Computed values

Compound	Symmetry	Case	Method	Result
TiCuAl4	Cmmm, orthorhombic	-	HISS+SOC	calculated band gap 0.00 eV
Hf2ZrSe4Te2	P3m1, trigonal	-	rVV10	lowest optical phonon at the zone centre (negative if imaginary) 17.68 cm⁻¹
Ti4In2CO	P-3m1, trigonal	-	r²SCAN	lattice constant a 3.102 Å; lattice constant c 14.07 Å; density 6.363 g/cm³; mean distance to the nearest neighbour 2.329 Å
Cu2HgGeS2Te2	Fmm2	+1.6% biaxial strain in the (010) plane	r²SCAN	density of states within about 0.2 eV of the Fermi level 0.104 states/eV per atom; energy relative to the unstrained cell 4.166 meV/atom; mean in-plane stress, positive in tension 1.679 GPa